[rMS-RPBEl] MgSe5Sn4 [R-3m]: density of electronic states g(E) within roughly 0.2 eV on either side of the Fermi level = 0.028 states/eV per atom